{"compound": "GePb2Te3", "space_group": "Immm", "method": "r2SCAN", "calculated density [g/cm3]": 7.492, "average nearest-neighbor distance [Å]": 3.110, "a-axis lattice constant [Å]": 4.467, "b-axis length [Å]": 6.368, "lattice parameter c [Å]": 13.55, "average distance from the Pb site to its 6 nearest neighbors [Å]": 3.234}
{"compound": "CuAu-ordered CuGaS2", "method": "r2SCAN", "calculated density [g/cm3]": 4.415, "average nearest-neighbor distance [Å]": 2.288, "a-axis lattice constant [Å]": 3.717, "lattice parameter c [Å]": 5.374, "average distance from the Ga site to its 4 nearest neighbors [Å]": 2.304, "measured": "CuGaS2 (chalcopyrite, I-42d): density 4.29 g/cm³"}
{"compound": "C2CuGeMo4", "space_group": "P-6m2", "method": "r2SCAN", "calculated density [g/cm3]": 8.670, "average nearest-neighbor distance [Å]": 2.251, "a-axis lattice constant [Å]": 3.109, "lattice parameter c [Å]": 12.45, "average distance from the Cu site to its 12 nearest neighbors [Å]": 2.904}
{"compound": "B1 CCr", "system": "(001) plane strained biaxially by -1%", "method": "PBEsol", "calculated density [g/cm3]": 6.576, "average nearest-neighbor distance [Å]": 1.996, "d_min(C–first shell) [Å]": 1.996, "maximum first-shell bond length around carbon [Å]": 2.028, "strain perpendicular to the (001) plane [%]": 0.576}
{"compound": "MnAl12", "space_group": "Im-3", "system": "+0.75% biaxial strain in the (001) plane", "method": "r2SCAN", "calculated density [g/cm3]": 3.062, "average nearest-neighbor distance [Å]": 2.649, "d_min(Mn–first shell) [Å]": 2.642, "maximum first-shell bond length around manganese [Å]": 2.653, "strain perpendicular to the (001) plane [%]": -0.396}
{"compound": "C7Si", "space_group": "P-4m2", "method": "r2SCAN", "calculated density [g/cm3]": 3.451, "average nearest-neighbor distance [Å]": 1.612, "a-axis lattice constant [Å]": 2.649, "lattice parameter c [Å]": 7.690, "average distance from the C site to its 4 nearest neighbors [Å]": 1.618}
{"compound": "NiAs-type MgTe", "method": "HSE06+D3", "calculated density [g/cm3]": 4.945, "average nearest-neighbor distance [Å]": 2.944, "a-axis lattice constant [Å]": 4.168, "smallest separation between any magnesium atom and another atom [Å]": 2.944, "measured": "MgTe (wurtzite, P63mc): density 3.85 g/cm³"}
{"compound": "Ba2OSi2Y2", "space_group": "I4/mmm", "method": "r2SCAN", "calculated density [g/cm3]": 4.548, "average nearest-neighbor distance [Å]": 2.752, "a-axis lattice constant [Å]": 4.691, "lattice parameter c [Å]": 17.41, "average distance from the Si site to its 4 nearest neighbors [Å]": 3.086}
{"compound": "Bi2Co3Cu3", "space_group": "Amm2", "method": "PBEsol", "calculated density [g/cm3]": 11.07, "average nearest-neighbor distance [Å]": 2.509, "a-axis lattice constant [Å]": 4.118, "b-axis length [Å]": 5.852, "lattice parameter c [Å]": 9.779, "average distance from the Bi site to its 12 nearest neighbors [Å]": 2.840}
{"compound": "CoNiSn2", "space_group": "P21/m", "method": "r2SCAN", "calculated density [g/cm3]": 9.066, "average nearest-neighbor distance [Å]": 2.523, "a-axis lattice constant [Å]": 5.202, "b-axis length [Å]": 3.502, "lattice parameter c [Å]": 7.142, "lattice angle β of the conventional cell [degrees]": 91.41}
{"compound": "GaO7ScZn4", "space_group": "P6_3/mmc", "method": "PBEsol", "calculated density [g/cm3]": 5.392, "average nearest-neighbor distance [Å]": 1.967, "a-axis lattice constant [Å]": 3.254, "lattice parameter c [Å]": 32.79, "average distance from the Sc site to its 6 nearest neighbors [Å]": 2.134, "measured": "a = 3.262, c = 32.89 Å ((1,4)-type)"}
{"compound": "AlCo3", "space_group": "R-3m", "method": "r2SCAN", "calculated density [g/cm3]": 7.475, "average nearest-neighbor distance [Å]": 2.499, "a-axis lattice constant [Å]": 5.015, "lattice parameter c [Å]": 18.70, "average distance from the Al site to its 12 nearest neighbors [Å]": 2.522}
{"compound": "Lu2Co3NiSi4", "space_group": "C222", "method": "PBEsol", "calculated density [g/cm3]": 8.389, "average nearest-neighbor distance [Å]": 2.375, "a-axis lattice constant [Å]": 5.368, "b-axis length [Å]": 9.587, "lattice parameter c [Å]": 5.368, "average distance from the Lu site to its 16 nearest neighbors [Å]": 2.998}
{"compound": "Hf3MnSc3SeTe", "space_group": "P-6", "system": "ferromagnetic (10-10) sheets with alternating magnetization", "method": "PBEsol", "calculated density [g/cm3]": 8.744, "average nearest-neighbor distance [Å]": 2.711}
{"compound": "Si5Sn", "space_group": "C222", "method": "r2SCAN", "calculated density [g/cm3]": 3.228, "average nearest-neighbor distance [Å]": 2.403, "a-axis lattice constant [Å]": 5.617, "b-axis length [Å]": 16.85, "lattice parameter c [Å]": 5.635, "average distance from the Sn site to its 4 nearest neighbors [Å]": 2.549}
{"compound": "BaBiNaO6Ti", "space_group": "F-43m", "system": "(001) plane strained biaxially by +1%", "method": "HSE06", "calculated density [g/cm3]": 6.412, "average nearest-neighbor distance [Å]": 2.152, "d_min(Ba–first shell) [Å]": 2.857, "maximum first-shell bond length around barium [Å]": 2.880, "strain perpendicular to the (001) plane [%]": -0.587}
{"compound": "C4Fe3Mn", "space_group": "Pmm2", "method": "PBEsol", "calculated density [g/cm3]": 7.471, "average nearest-neighbor distance [Å]": 1.899, "a-axis lattice constant [Å]": 2.693, "b-axis length [Å]": 3.375, "lattice parameter c [Å]": 6.615, "average distance from the C site to its 2 nearest neighbors [Å]": 1.924}
{"compound": "AgCuInPd", "space_group": "Pmm2", "method": "PBEsol", "calculated density [g/cm3]": 10.40, "average nearest-neighbor distance [Å]": 2.738, "a-axis lattice constant [Å]": 4.534, "b-axis length [Å]": 5.811, "lattice parameter c [Å]": 4.760, "average distance from the Pd site to its 12 nearest neighbors [Å]": 2.806}
{"compound": "OsCoSn4", "space_group": "I422", "method": "PBEsol", "calculated density [g/cm3]": 10.78, "average nearest-neighbor distance [Å]": 2.752, "a-axis lattice constant [Å]": 6.373, "lattice parameter c [Å]": 5.490, "average distance from the Os site to its 10 nearest neighbors [Å]": 2.754}
{"compound": "NbNO2F6", "space_group": "C2/m", "method": "r2SCAN+D3(BJ)", "calculated density [g/cm3]": 3.181}
{"compound": "AgBiTe2", "space_group": "R-3m", "system": "started as P-3m1", "method": "PBEsol", "calculated density [g/cm3]": 8.483, "average nearest-neighbor distance [Å]": 2.992, "a-axis lattice constant [Å]": 4.357, "lattice parameter c [Å]": 20.44, "smallest separation between any bismuth atom and another atom [Å]": 3.138, "measured": "AgBiTe2 (room-temperature phase, hexagonal): density 8.3 g/cm³ (298 K, not thermodynamically stable, X-ray)"}
{"compound": "Si3Ge7", "space_group": "I-4m2", "method": "r2SCAN", "calculated density [g/cm3]": 4.488, "average nearest-neighbor distance [Å]": 2.417, "a-axis lattice constant [Å]": 3.958, "lattice parameter c [Å]": 27.99, "average distance from the Si site to its 4 nearest neighbors [Å]": 2.391}
{"compound": "S8SnV2W", "space_group": "P2/m", "method": "rVV10", "calculated density [g/cm3]": 4.633, "average nearest-neighbor distance [Å]": 2.434, "a-axis lattice constant [Å]": 6.052, "b-axis length [Å]": 3.410, "lattice parameter c [Å]": 11.48, "lattice angle β of the conventional cell [degrees]": 90.48}
{"compound": "Ir2PtNi", "space_group": "Pmm2", "method": "r2SCAN", "calculated density [g/cm3]": 19.41, "average nearest-neighbor distance [Å]": 2.601, "a-axis lattice constant [Å]": 2.717, "b-axis length [Å]": 3.753, "lattice parameter c [Å]": 5.354, "smallest separation between any platinum atom and another atom [Å]": 2.626}
{"compound": "AgMgTe4Zn2", "space_group": "Ama2", "method": "r2SCAN", "calculated density [g/cm3]": 5.264, "average nearest-neighbor distance [Å]": 2.667, "a-axis lattice constant [Å]": 8.754, "b-axis length [Å]": 8.936, "lattice parameter c [Å]": 12.47, "average distance from the Te site to its 4 nearest neighbors [Å]": 2.707}
{"compound": "Bi3GaSe2Te4", "space_group": "Imm2", "method": "r2SCAN", "calculated density [g/cm3]": 7.309, "average nearest-neighbor distance [Å]": 2.996, "a-axis lattice constant [Å]": 4.296, "b-axis length [Å]": 6.230, "lattice parameter c [Å]": 23.17, "average distance from the Ga site to its 6 nearest neighbors [Å]": 3.153}
{"compound": "RaIrPtO6", "space_group": "P-31c", "method": "PBEsol", "calculated density [g/cm3]": 8.434, "average nearest-neighbor distance [Å]": 2.044, "a-axis lattice constant [Å]": 5.316, "lattice parameter c [Å]": 11.41}
{"compound": "AlAs2In3N2", "space_group": "Cm", "method": "r2SCAN", "calculated density [g/cm3]": 5.809, "average nearest-neighbor distance [Å]": 2.175, "a-axis lattice constant [Å]": 12.27, "b-axis length [Å]": 3.852, "lattice parameter c [Å]": 6.722, "lattice angle β of the conventional cell [degrees]": 98.71}
{"compound": "Ir5Ni2RhZr8", "space_group": "Cm", "method": "PBEsol", "calculated density [g/cm3]": 11.31, "average nearest-neighbor distance [Å]": 2.653, "a-axis lattice constant [Å]": 10.59, "b-axis length [Å]": 8.674, "lattice parameter c [Å]": 8.034, "lattice angle β of the conventional cell [degrees]": 130.5}
{"compound": "InLaNi2", "space_group": "R-3m", "method": "r2SCAN", "calculated density [g/cm3]": 7.651, "average nearest-neighbor distance [Å]": 2.642, "a-axis lattice constant [Å]": 4.454, "lattice parameter c [Å]": 14.06, "smallest separation between any nickel atom and another atom [Å]": 2.604}
{"compound": "InHf5N4", "space_group": "C2/m", "method": "r2SCAN", "calculated density [g/cm3]": 12.51, "average nearest-neighbor distance [Å]": 2.239, "a-axis lattice constant [Å]": 14.15, "b-axis length [Å]": 3.198, "lattice parameter c [Å]": 6.379, "lattice angle β of the conventional cell [degrees]": 102.3}
{"compound": "Al4B2As5Sb", "space_group": "P3m1", "method": "r2SCAN", "calculated density [g/cm3]": 4.156, "average nearest-neighbor distance [Å]": 2.303, "a-axis lattice constant [Å]": 3.872, "lattice parameter c [Å]": 19.26, "average distance from the Al site to its 4 nearest neighbors [Å]": 2.454}